| formula | space group | system | functional | result |
|---|---|---|---|---|
| monoclinic Cd3Be2STe4 | Cm | strained +3% in shear between [010] and [100] | HSE06 | mean distance to the nearest neighbour 2.476 Å; shortest distance from Cd to its first shell of neighbours 2.563 Å; longest distance from Cd to its first shell of neighbours 2.864 Å |
| hexagonal SrNiPdGe | P-6m2 | same cell size and shape as SrNiPdSi | r2SCAN | mean distance to the nearest neighbour 2.612 Å; mean distance from the Ge site to its 6 nearest neighbours 2.450 Å |
| tetragonal Au2HgGeS4 | I-42m | same cell size and shape as Ag2HgGeS4 | r2SCAN | mean distance to the nearest neighbour 2.371 Å; mean distance from the Au site to its 4 nearest neighbours 2.513 Å |
| Ag6Bi2SC4O16 | Fd-3 | on the lattice of Na6Bi2SC4O16 | r2SCAN | mean distance to the nearest neighbour 1.617 Å; mean distance from the Ag site to its 6 nearest neighbours 2.419 Å |